## Sc3CrO6 in R-3, #148
r2SCAN meta-GGA results
remark: the magnetic order is undecided
site magnetic moment (max.): 2.43 μ_B
net magnetization: 0.31 T
energy change from FM to the most stable non-FM ordering: -4 meV per magnetic atom

## Zr2O in P312, #149, (11-22) face
r2SCAN meta-GGA results
work function φ: 3.46 eV